Simulation summary

Calculations on Sr3AsClBr2 [P4/mmm] (-1% biaxial strain in the (001) plane) with MACE-MPA-0 (machine-learned potential) yield a volume of 34.2 Å³ per atom.

With DFT-PBEsol, we obtain for orthorhombic GaBSbAs [Pmm2] a volume of 20.2 Å³ per atom.

Calculations on monoclinic SbSeCl [C2] with rVV10 yield a volume of 29.4 Å³ per atom.

With DFT-HSE06, we obtain for NbMoCr3C2 [Cm] (-2% uniaxial strain along [001]) a volume of 10.4 Å³ per atom.

With PET-OMat-S (machine-learned potential), we obtain for Ta5VRhNi [P1] (P1 order with 58% unlike pairs) a volume of 16.3 Å³ per atom.

With DFT-PBEsol, we obtain for TaNbV2Se6 [R3] a volume of 19.5 Å³ per atom.

With DFT-r2SCAN, we obtain for TaNb [P4/nmm] a volume of 18.0 Å³ per atom.

With DFT (LDA), we obtain for rhombohedral Ir-Cu-Ni-Al compound IrCuNi2Al4 [R-3m] a volume of 12.1 Å³ per atom.